## SiO$_{2}$(101) (α-cristobalite, single SiOH: 4.9 nm⁻²), Ge atom (in C8H24GeO2SbSi2; bonded to 2 O and Sb, and to O of the surface) of the adsorbed product of the step O-Ge(OMe)3* + Sb(SiMe3)3 → O-Ge(OMe)2(Sb(SiMe3)2)* + SiMe3(OMe) (earlier: Ge(OMe)4 binds at O-H and loses OMe as MeOH), 0.61 nm⁻² coverage
PBEsol ΔSCF on r2SCAN+rVV10 geometries results
remark: its lab check passed, but had no case like this; a 3p hole stands in for the 3d one; the product may have lower forms; less sure, as electrons probably drifted into a level that the hole pulls down
Ge 3d5/2 binding energy (referenced to the vacuum level of the adsorbate-free surface, calibrated to one measured line): 36.88 eV

## otherwise clean (110)-oriented InAs surface, reaction In(CH3)2* → InCH3* + CH3* (decomposition of an adsorbed fragment; the group's CH3 moves to a surface In atom that is three or more bonds from its site, and its In atom bonds to a surface In atom that is bonded to its site) at two bonded surface atoms (In-CH3 and As-In(CH3)2), surface cell area 1.57 nm²
HSE06-D3(BJ)//r2SCAN+rVV10 results
remark: r2SCAN+rVV10 missed its lab check on barriers
activation energy E$_{a}$: 0.69 eV
ΔE‡_rev: 0.28 eV

## amorphous In-Zn oxide (In:Zn = 1:1), In atom (bonded to 6 O; 2.72 Å from the defect) at interstitial H (charge -1; as a hydroxyl; nearest metals In at 2.5 Å, In at 2.5 Å, In at 2.7 Å, Zn at 2.8 Å and In at 2.9 Å)
r2SCAN results
remark: not checked against measurements; a learned potential made the glass; it may ionize in a larger cell; metals trap two of the electrons, and in HSE06 such forms are almost never as stable as charge +1; without the cell's charged background, about 0.2 eV higher per unit of positive charge; with the core hole its sign may differ
initial-state In 1s binding energy relative to the average for indium in the defect-free film: 0.56 eV
In 1s BE shift (initial state only, same atom, defective minus pristine): 0.06 eV

## Hf substituting for Si near the interface between HfO$_{2}$ and Si(001), 8.1 Å into the Si from interface 2, the lower (001) face of Si against HfO2, at a site bonded to 4 Si
HSE06 results
remark: one site in one model; one charge is only metastable; includes a wider rearrangement of the stack; its depth differs with its charge
(+1/0) charge transition level above the VBM of amorphous HfO$_{2}$: 2.41 eV
energy from the +1/0 transition level up to the amorphous HfO$_{2}$ CBM: 3.15 eV

## amorphous In-Ga-Zn-O (In:Ga:Zn = 1:4:1), O atom (bonded to 1 In and 2 Ga; 3.86 Å from the defect) at interstitial H (charge +1; as a hydroxyl; nearest metals Ga at 2.4 Å, Ga at 2.4 Å, Ga at 2.7 Å, In at 3.1 Å and Ga at 3.1 Å)
r2SCAN results
remark: not checked against measurements; a learned potential made the glass; without the cell's charged background, about 0.2 eV higher per unit of positive charge; with the core hole its sign may differ
initial-state O 1s binding energy relative to the average for oxygen in the defect-free film: 0.32 eV
O 1s BE shift (initial state only, same atom, defective minus pristine): 0.26 eV

## HfO$_{2}$($\bar{1}$11) (monoclinic, hydroxylated, terminal OH 2.3/nm², bridging OH 2.3/nm²), band of the Hf-O stretch of OH bonded to Hf and In (mixed with the symmetric In-C stretch of CH3 bonded to In; In-O stretch of OH bonded to Hf and In; one mode per cell) at the reacting site after the step O-H* + InMe3 → O-InMe2* + CH4, 1.3 nm² supercell
r2SCAN+rVV10 results
remark: not checked against measurements; noisy force constants; the product may have lower forms; less sure, as it couples to atoms that were held
IR band intensity per simulation cell (electric field along the surface normal): 7.0 km/mol

## O vacancy near the monoclinic-ZrO$_{2}$(001)/amorphous-SiO$_{2}$ interface, 6.2 Å deep in the a-SiO$_{2}$ layer measured from interface 2, bonded to 2 Si
HSE06 results
remark: one site in one model; includes a wider rearrangement of the stack; not converged with the cell's size; this method missed its lab check
effective correlation energy U_eff at charge state +1: -1.00 eV

## gas-phase ion-pair formation e⁻ + Mo(CO)₅(thf) → Mo(CO)₅⁻ + THF⁺ + e⁻, thf: tetrahydrofuran
B2GP-PLYP-D3(BJ)//ωB97X-D3(BJ) results
remark: not checked against measurements
thermochemical threshold at 0 K: 8.62 eV

## YAG (Y3Al5O12) in Ia-3d, vanadium (V, which isn't a vacancy) on Y's site
r2SCAN results
Q$_{Bader}$(V), q = +2: 2.35 e
Q$_{Bader}$(V), q = +1: 2.18 e
Q$_{Bader}$(V), q = 0: 1.94 e
Q$_{Bader}$(V), q = -1: 1.52 e

## c-BN:Sn (F-43m) with Sn_B on 3.12% of B sites, 2.7×10²¹ cm⁻³, periodic charge-neutral doping, pristine r2SCAN lattice constants, SOC not included
LAK on r2SCAN geometries results
remark: the same calculation in HSE06 missed its lab check
Fermi level position above the VBM: 5.942 eV
optical effective mass of electrons m*$_{opt}$: 0.495 m0
bare plasma frequency ω$_{p}$: 2.72 eV

## amorphous InGaZnO4 with 6.9 OH per nm², band of the rock of CH3 bonded to C (mixed with the C-C stretch of CH3 bonded to C; the highest in wavenumber of 3 such; one mode per cell) at the reacting site before the step O-H* + O-SiH2(NHtBu)* → (O)2SiH2* + tBuNH2 (earlier: SiH2(NHtBu)2 binds at O-H and loses NHtBu as tBuNH2), 1.2 nm² cell
rev-vdW-DF2 results
remark: not checked against measurements; one small patch, and a learned potential made the glass
IR band intensity per simulation cell (electric field along the surface normal): 0.1 km/mol

## gaseous Mo(PF3)5, name: pentakis(trifluorophosphine)molybdenum
binary-encounter-Bethe (BEB) theory on G0W0 levels//ωB97X-D3(BJ) results
remark: not checked against measurements
electron-impact total ionization cross section (TICS) at 10 eV: 0.393 Å²
electron-impact total ionization cross section (TICS) at 12 eV: 1.23 Å²
electron-impact total ionization cross section (TICS) at 15 eV: 2.81 Å²
electron-impact total ionization cross section (TICS) at 20 eV: 7.20 Å²
electron-impact total ionization cross section (TICS) at 30 eV: 17.7 Å²
electron-impact total ionization cross section (TICS) at 50 eV: 28.6 Å²

## wurtzite AlN in P63mc, Ca on Al's site next to Ca on Al's site, charge +1, spin 3/2, about C1 symmetry, nucleus: N with 2 Al at 1.85 to 1.86 Å and 2 Ca at 2.22 to 2.28 Å, with the most spin
DD-PBE0 on HSE06 geometries results
remark: the ground state is unsure
isotropic hyperfine parameter A$_{iso}$ of ¹⁴N: 5.38 MHz
¹⁴N dipolar HFCC A$_{dip}$ (A∥ = A$_{iso}$ + 2A_dip): 12.0 MHz
¹⁴N quadrupole coupling constant e²qQ/h: 6.09 MHz
Voronoi spin population of the atom: 0.789 electrons

## amorphous oxide of In and Zn in the atomic ratio 5:1, In atom (bonded to 5 O; 3.91 Å from the defect) at interstitial H (charge +1; as a hydroxyl; nearest metals In at 2.6 Å, In at 2.8 Å, In at 2.9 Å, In at 2.9 Å and In at 3.1 Å)
HSE06 on r2SCAN geometries results
remark: such values missed their lab check, which had only other elements; a learned potential made the glass
quadrupole coupling constant C_Q of ¹¹⁵In: 251 MHz

## AlCTi$_{2}$ in P6$_{3}$/mmc, MAX phase, (10$\bar{1}$0)[$\bar{1}$2$\bar{1}$0] shear, other stresses relaxed
r2SCAN results
min. phonon freq. (17.5% shear strain, small-supercell q-points, excl. Γ acoustic modes, imaginary if < 0): 2.52 THz

## alpha-Al$_{2}$O$_{3}$ in R$\bar{3}$c, Zn–Si defect pair (Zn$_{Al}$–Si$_{Al}$), charge -1, spin 1/2, about C1 symmetry, nucleus: Zn with 6 O at 1.92 to 2.20 Å, part of the defect, 3.48 Å from the atom with the most spin
r2SCAN on HSE06 geometries results
remark: this charge is never the stable one; the isotropic part lacks core polarization
isotropic part of the zinc-67 hyperfine coupling: 9.49 MHz
b(⁶⁷Zn) (hyperfine convention A∥ = a + 2b): 0.27 MHz